DFT results

With r2SCAN ΔSCF, we obtain for a P antisite on the Ga site in GaP (charge +2, atom: P with 4 P at 2.24 Å, part of the defect) (remark: such values missed their lab check, which had only other elements) an initial-state contribution to the P 2p core-level shift relative to the perfect crystal of 3.63 eV.